crystal  case  method  remark  result
one adsorbed H atom on an W(100) substrate  -  RPBE  not checked against measurements  adsorption energy from the free atom (negative if bound) -3.090 eV
zincblende SiC  (H(i) + C(Si)) complex, 3C polytype, charge 0, spin 1/2, about C3v symmetry, nucleus: H with 1 C at 1.09 Å, part of the defect, 1.65 Å from the atom with the most spin  PBEsol on HSE06 geometries  -  isotropic ¹H hyperfine coupling a -6.92 MHz; axial ¹H hyperfine coupling b (A∥ = a + 2b) 11.0 MHz; net spin on the atom (in its Voronoi cell) 0.027 electrons
the seventh transition state in the aqueous cleavage of the Si-N bond of Si(NH2)2F-N(SiH3)2 (a cluster model of silicon nitride) by water (helped by NH3)  3 further explicit waters, etchant at 1 mol/L, associative path; at this point: H transfer  B3LYP-D4/C-PCM  -  Si-N distance (bond to the leaving group) 2.042 Å; magnitude of the imaginary frequency 1037 cm-1
ferroelectric LiNbO3  Ar(i), dopant-favourable growth limit, μ_Ar − μ_Ar(elemental) = 0 eV  r²SCAN with HSE06 band edges  a lower state may be missing; the guest may have taken a host atom's site; not checked against measurements  formation energy with Fermi level at valence band top (charge +4) -1.94 eV; formation energy with Fermi level at valence band top (charge +3) -0.61 eV; formation energy with Fermi level at valence band top (charge +2) 0.92 eV; formation energy with Fermi level at valence band top (charge 0) 4.67 eV; formation energy with Fermi level in mid gap 4.67 eV
Si–N bond scission by N(CH3)4⁺/OH⁻ in water for the Si(NHSiH3)2(NH2)-NH2 cluster model of silicon nitride  explicit solvation by 3 extra waters, 1 molar etchant in preassociated form, associative channel  LC-ωPBE-D3(BJ)/SMD//B3LYP-D4  this method missed its lab check; the change with temperature is unreliable; ωB97M-V's Si-N barriers are far below those from measured etch rates  log10 of the Eyring rate per bond in s⁻¹ (80 °C, 1 mol/L of preassociated etchant) 3.6
one adsorbed Pt atom on an Rh(110) substrate  -  PBEsol  the same calculation in r2SCAN+rVV10 missed its lab check on metal adatoms  adsorption energy from the free atom (negative if bound) -6.299 eV
amorphous In-Ga mixed oxide with a molar In-to-Ga ratio of 1:1  O atom (neighbours Ga at 1.86 Å (which has 4 O), In at 2.12 Å (5 O), In at 2.14 Å (5 O); 2.19 Å from the defect) at an O vacancy (charge +2; the missing O was bonded to 1 In and 2 Ga; nearest metals Ga at 1.8 Å, Ga at 2.3 Å, In at 2.5 Å, In at 3.1 Å and In at 3.4 Å)  r²SCAN with half a core hole  such values missed their lab check; a learned potential made the glass  shift of the onset of the O K-edge absorption (relative to the same atom without the defect) 0.54 eV; shift of the centroid of the O K-edge absorption (relative to the same atom without the defect) 0.18 eV
atomic sulfur adsorbed on the scandium-terminated (010) surface of ScSi  axes c < a < b, 1.7 S atoms/nm², most stable site  RPBE on rescaled rev-vdW-DF2 geometries  the same calculation in rev-vdW-DF2 missed its lab check on pure metals  adsorption energy (S taken from gaseous H2S minus H2, negative if exothermic) -1.78 eV